DFT results

rVV10 predicts that I6Pb2V [#12] has a highest spin moment of any atom of 2.763 μB.